α-quartz GeO2 (P3221), (0001) surface, 9.6 Å film by LDA -> ionization potential 8.44 eV
antimony tritelluride, 2D form by r2SCAN -> ionization potential 4.88 eV
chalcopyrite MgSiN2 (I-42d), (110) surface, 6.5 Å film by TPSS -> ionization potential 5.20 eV
monoclinic ZrSn3S8 (P2/m), 2D form, number of layers: 1 by PBE+D3(BJ) -> ionization potential 6.59 eV